Calculated properties

InAlP2 (P-4m2) with Be on 6.25% of the In sites (6.8×10²⁰ cm⁻³), ordered alloy, periodic array of neutral dopants, at the undoped r2SCAN lattice, no spin-orbit coupling by LAK on r2SCAN geometries (remark: not checked against measurements) => Fermi level below the valence band edge (undoped host with as many holes in rigid bands) 0.201 eV, density of states at the Fermi level (undoped host with as many holes in rigid bands) 7e+21 per eV per cm³
F-43m ZnTe containing 5.6×10²⁰ cm⁻³ of Li_Zn defects (3.12% of Zn sites), neutral dopants in a periodic supercell, lattice constants fixed at the undoped r2SCAN+rVV10 values, without SOC by TASK on r2SCAN geometries (remark: not checked against measurements) => Fermi level below the valence band edge (undoped host with as many holes in rigid bands) 0.164 eV, density of states at the Fermi level (undoped host with as many holes in rigid bands) 5.1e+21 per eV per cm³
P-doped ZnTe (F-43m, 6.25% of Te sites substituted, 1.1×10²¹ cm⁻³), neutral dopants in a periodic supercell, lattice constants fixed at the undoped r2SCAN+rVV10 values, without SOC by LAK on r2SCAN geometries (remark: not checked against measurements) => Fermi level below the valence band edge (undoped host with as many holes in jellium) 0.251 eV